Crystal & Symmetry & Functional & Result \\
\hline
Hf4RuIr3 & I4/mmm, no. 139 & DFT-r2SCAN & plasma frequency 4.10 eV; rms electron group velocity at EF 4.76 ×10⁵ m/s; product of electrical resistivity ρ and carrier mean free path λ 14.9 ×10⁻¹⁶ Ω m²; minimum plasma frequency 3.79 eV; highest plasma frequency ωp in any direction 4.25 eV; ρλ product along the best axis 14.3 ×10⁻¹⁶ Ω m² \\
Ag3Ga7 & C2/m, no. 12 & DFT-r2SCAN & plasma frequency 7.44 eV; rms electron group velocity at EF 10.9 ×10⁵ m/s; product of electrical resistivity ρ and carrier mean free path λ 10.3 ×10⁻¹⁶ Ω m²; minimum plasma frequency 6.72 eV; highest plasma frequency ωp in any direction 8.25 eV; ρλ product along the best axis 8.83 ×10⁻¹⁶ Ω m² \\
ZnTi4N3 & P6_3/mmc, no. 194 & DFT-r2SCAN & plasma frequency 3.14 eV; rms electron group velocity at EF 2.81 ×10⁵ m/s; product of electrical resistivity ρ and carrier mean free path λ 14.8 ×10⁻¹⁶ Ω m²; minimum plasma frequency 2.73 eV; highest plasma frequency ωp in any direction 3.33 eV; ρλ product along the best axis 13.0 ×10⁻¹⁶ Ω m² \\
Cu6Au2Zn3 & P-1, no. 2 & DFT-r2SCAN & plasma frequency 6.30 eV; rms electron group velocity at EF 8.00 ×10⁵ m/s; product of electrical resistivity ρ and carrier mean free path λ 10.6 ×10⁻¹⁶ Ω m²; minimum plasma frequency 5.81 eV; highest plasma frequency ωp in any direction 6.74 eV; ρλ product along the best axis 9.59 ×10⁻¹⁶ Ω m² \\
ordered Ti2Ga0.5Al0.5 & C2/m, no. 12 & DFT-r2SCAN & plasma frequency 3.12 eV; rms electron group velocity at EF 3.73 ×10⁵ m/s; product of electrical resistivity ρ and carrier mean free path λ 20.5 ×10⁻¹⁶ Ω m²; minimum plasma frequency 2.20 eV; highest plasma frequency ωp in any direction 4.12 eV; ρλ product along the best axis 13.4 ×10⁻¹⁶ Ω m² \\
BaIrInSn & R3m & DFT-r2SCAN & plasma frequency 4.19 eV; rms electron group velocity at EF 5.76 ×10⁵ m/s; product of electrical resistivity ρ and carrier mean free path λ 16.7 ×10⁻¹⁶ Ω m²; minimum plasma frequency 3.45 eV; highest plasma frequency ωp in any direction 4.52 eV; ρλ product along the best axis 15.0 ×10⁻¹⁶ Ω m² \\
U2VS6 & P2_1/c, no. 14 & DFT-r2SCAN & plasma frequency 0.57 eV; rms electron group velocity at EF 0.77 ×10⁵ m/s; product of electrical resistivity ρ and carrier mean free path λ 127 ×10⁻¹⁶ Ω m²; minimum plasma frequency 0.36 eV; highest plasma frequency ωp in any direction 0.66 eV; ρλ product along the best axis 97.8 ×10⁻¹⁶ Ω m² \\
Mn2Pd8Ga & Immm, no. 71 & DFT-r2SCAN & plasma frequency 3.85 eV; rms electron group velocity at EF 4.46 ×10⁵ m/s; product of electrical resistivity ρ and carrier mean free path λ 16.0 ×10⁻¹⁶ Ω m²; minimum plasma frequency 3.56 eV; highest plasma frequency ωp in any direction 4.10 eV; ρλ product along the best axis 15.0 ×10⁻¹⁶ Ω m² \\
PdSnTe4 & P2/m, no. 10 & r2SCAN+rVV10 & plasma frequency 4.50 eV; rms electron group velocity at EF 7.20 ×10⁵ m/s; product of electrical resistivity ρ and carrier mean free path λ 18.2 ×10⁻¹⁶ Ω m²; minimum plasma frequency 4.15 eV; highest plasma frequency ωp in any direction 5.11 eV; ρλ product along the best axis 14.2 ×10⁻¹⁶ Ω m² \\
Ca2Pd3AuSi4 & P-4m2 & DFT-r2SCAN & plasma frequency 4.86 eV; rms electron group velocity at EF 5.98 ×10⁵ m/s; product of electrical resistivity ρ and carrier mean free path λ 13.3 ×10⁻¹⁶ Ω m²; minimum plasma frequency 4.74 eV; highest plasma frequency ωp in any direction 4.91 eV; ρλ product along the best axis 12.6 ×10⁻¹⁶ Ω m² \\
TiTe2 (titanium ditelluride) & P6_3mc, no. 186 & r2SCAN+rVV10 & plasma frequency 2.60 eV; rms electron group velocity at EF 3.91 ×10⁵ m/s; product of electrical resistivity ρ and carrier mean free path λ 31.3 ×10⁻¹⁶ Ω m²; minimum plasma frequency 0.75 eV; highest plasma frequency ωp in any direction 3.14 eV; ρλ product along the best axis 21.6 ×10⁻¹⁶ Ω m² \\
GdS & Fm-3m & DFT-r2SCAN & plasma frequency 4.91 eV; rms electron group velocity at EF 6.70 ×10⁵ m/s; product of electrical resistivity ρ and carrier mean free path λ 15.0 ×10⁻¹⁶ Ω m² \\
LaPdPt4 & P-6m2, no. 187 & DFT-r2SCAN & plasma frequency 4.43 eV; rms electron group velocity at EF 4.73 ×10⁵ m/s; product of electrical resistivity ρ and carrier mean free path λ 12.5 ×10⁻¹⁶ Ω m²; minimum plasma frequency 3.97 eV; highest plasma frequency ωp in any direction 5.22 eV; ρλ product along the best axis 8.52 ×10⁻¹⁶ Ω m² \\
Sc3Ti2Zn3 & Immm, no. 71 & DFT-r2SCAN & plasma frequency 2.32 eV; rms electron group velocity at EF 2.12 ×10⁵ m/s; product of electrical resistivity ρ and carrier mean free path λ 21.4 ×10⁻¹⁶ Ω m²; minimum plasma frequency 1.94 eV; highest plasma frequency ωp in any direction 2.52 eV; ρλ product along the best axis 18.8 ×10⁻¹⁶ Ω m² \\
Ba2Au6AlBi & R-3m & DFT-r2SCAN & plasma frequency 3.13 eV; rms electron group velocity at EF 5.25 ×10⁵ m/s; product of electrical resistivity ρ and carrier mean free path λ 28.6 ×10⁻¹⁶ Ω m²; minimum plasma frequency 2.91 eV; highest plasma frequency ωp in any direction 3.24 eV; ρλ product along the best axis 25.9 ×10⁻¹⁶ Ω m² \\
Y5Ni2As & I4/mcm & DFT-r2SCAN & plasma frequency 1.95 eV; rms electron group velocity at EF 2.07 ×10⁵ m/s; product of electrical resistivity ρ and carrier mean free path λ 29.4 ×10⁻¹⁶ Ω m²; minimum plasma frequency 1.78 eV; highest plasma frequency ωp in any direction 2.03 eV; ρλ product along the best axis 27.1 ×10⁻¹⁶ Ω m² \\
TiCuZn & P4/nmm & DFT-r2SCAN & plasma frequency 5.05 eV; rms electron group velocity at EF 7.01 ×10⁵ m/s; product of electrical resistivity ρ and carrier mean free path λ 13.9 ×10⁻¹⁶ Ω m²; minimum plasma frequency 4.12 eV; highest plasma frequency ωp in any direction 5.46 eV; ρλ product along the best axis 12.2 ×10⁻¹⁶ Ω m² \\
Ba6Ge2ON & P2_1/c, no. 14 & r2SCAN+rVV10 & plasma frequency 1.90 eV; rms electron group velocity at EF 2.37 ×10⁵ m/s; product of electrical resistivity ρ and carrier mean free path λ 34.9 ×10⁻¹⁶ Ω m²; minimum plasma frequency 1.80 eV; highest plasma frequency ωp in any direction 2.02 eV; ρλ product along the best axis 31.2 ×10⁻¹⁶ Ω m² \\
CeNi & Cmcm & DFT-r2SCAN & plasma frequency 3.80 eV; rms electron group velocity at EF 2.45 ×10⁵ m/s; product of electrical resistivity ρ and carrier mean free path λ 10.6 ×10⁻¹⁶ Ω m²; minimum plasma frequency 3.15 eV; highest plasma frequency ωp in any direction 4.27 eV; ρλ product along the best axis 8.21 ×10⁻¹⁶ Ω m² \\
CrCo5Pt6 & Immm & DFT-r2SCAN & plasma frequency 4.67 eV; rms electron group velocity at EF 4.08 ×10⁵ m/s; product of electrical resistivity ρ and carrier mean free path λ 11.7 ×10⁻¹⁶ Ω m²; minimum plasma frequency 4.27 eV; highest plasma frequency ωp in any direction 5.03 eV; ρλ product along the best axis 10.1 ×10⁻¹⁶ Ω m² \\
CaLa2Pt & R3m, no. 160 & DFT-r2SCAN & plasma frequency 1.64 eV; rms electron group velocity at EF 2.50 ×10⁵ m/s; product of electrical resistivity ρ and carrier mean free path λ 48.8 ×10⁻¹⁶ Ω m²; minimum plasma frequency 1.29 eV; highest plasma frequency ωp in any direction 1.79 eV; ρλ product along the best axis 42.1 ×10⁻¹⁶ Ω m² \\
EuCu5 & P6/mmm & DFT-r2SCAN & plasma frequency 4.89 eV; rms electron group velocity at EF 5.28 ×10⁵ m/s; product of electrical resistivity ρ and carrier mean free path λ 12.2 ×10⁻¹⁶ Ω m²; minimum plasma frequency 3.81 eV; highest plasma frequency ωp in any direction 6.54 eV; ρλ product along the best axis 7.38 ×10⁻¹⁶ Ω m² \\
ScMgCu4Al2 & P4/mmm, no. 123 & DFT-r2SCAN & plasma frequency 4.85 eV; rms electron group velocity at EF 6.61 ×10⁵ m/s; product of electrical resistivity ρ and carrier mean free path λ 15.1 ×10⁻¹⁶ Ω m²; minimum plasma frequency 4.25 eV; highest plasma frequency ωp in any direction 5.13 eV; ρλ product along the best axis 13.7 ×10⁻¹⁶ Ω m² \\
SrZn3Sb3 & P63/m & r2SCAN+rVV10 & plasma frequency 2.23 eV; rms electron group velocity at EF 3.95 ×10⁵ m/s; product of electrical resistivity ρ and carrier mean free path λ 40.7 ×10⁻¹⁶ Ω m²; minimum plasma frequency 1.90 eV; highest plasma frequency ωp in any direction 2.77 eV; ρλ product along the best axis 25.9 ×10⁻¹⁶ Ω m² \\